Task: estimate the r²SCAN+U result for a (10$\bar{1}$4)-oriented CaTiMo(PO$_{4}$)$_{3}$ surface [R3c] (remark: may be polar).
Answer: surface energy 0.8 J/m2

Q: What does DFT (r2SCAN) give for a (0001)-oriented V$_{4}$C$_{3}$H surface [R$\bar{3}$m]?
A: The surface energy is 2.0 J/m2.

Task: estimate the r²SCAN+rVV10 result for the (011) surface of BaTi5O11 [P21/c].
Answer: surface energy 1.1 J/m2

Q: What does r²SCAN+U+rVV10 give for a (01$\bar{1}$)-oriented Cu$_{5}$V$_{2}$O$_{10}$ surface [P$\bar{1}$]?
A: The surface energy is 0.8 J/m2.

Task: estimate the DFT (r2SCAN) result for the (331) surface of TmPd6Bi [Fm-3m].
Answer: surface energy 1.4 J/m2

Task: estimate the DFT (r2SCAN) result for a (001)-oriented Mn$_{6}$Ga$_{29}$ surface [P$\bar{1}$].
Answer: surface energy 1.0 J/m2

Task: estimate the DFT (r2SCAN) result for the (001) surface of TaSi [P4/nmm].
Answer: surface energy 1.3 J/m2

Q: What does r²SCAN+rVV10 give for a (0001)-oriented Ga$_{3}$Se$_{4}$ surface [R$\bar{3}$m]?
A: The surface energy is 0.1 J/m2.

Q: What does DFT (r2SCAN) give for a (10$\bar{1}$4)-oriented AgZnAl$_{2}$ surface [R3m]?
A: The surface energy is 0.8 J/m2.

Q: What does r²SCAN+rVV10 give for a (001)-oriented Pb$_{18}$TiSiO$_{22}$ surface [I4]?
A: The surface energy is 0.2 J/m2.

Task: estimate the DFT (r2SCAN) result for a (100)-oriented Si$_{2}$BP surface [I$\bar{4}$2d].
Answer: surface energy 1.7 J/m2

Q: What does DFT (r2SCAN) give for a (001)-oriented MgCu$_{6}$Al$_{6}$ surface [Immm]?
A: The surface energy is 1.2 J/m2.

Q: What does DFT (r2SCAN) give for a (010)-oriented Ca$_{3}$Ni$_{2}$Ge$_{3}$ surface [Cmcm] (non-spin-polarized)?
A: The surface energy is 0.6 J/m2.

Task: estimate the DFT (r2SCAN) result for the (110) surface of TaMoB [P4/mbm].
Answer: surface energy 3.5 J/m2

Task: estimate the DFT (r2SCAN) result for a (101)-oriented ZnTaO$_{3}$ surface [P$\bar{1}$].
Answer: surface energy 0.7 J/m2

Task: estimate the DFT (r2SCAN) result for a (101)-oriented CsTlF$_{4}$ surface [Pbcm].
Answer: surface energy 0.3 J/m2